| Crystal | Case | Method | Remark | Final-state energy minus the summed energies of the separate neutral passivated site and gas-phase H2O molecule [eV] |
|---|---|---|---|---|
| silicon dangling bond with two O back-bonds and one Si back-bond near the SiO2/Si(110) interface | 1.4 Å into the amorphous SiO2 from interface 1, total charge 0, reaction: Si-F + H2O → Si-OH + HF | HISS | one path at one site in one model; the products have a lower arrangement; not checked against measurements | 0.79 |